Computed values

At the PBEsol level, trigonal SrNiSeO6 (P312) (at 4 GPa) (remark: without LO-TO splitting) shows an ω_max(Γ) of 717 1/cm.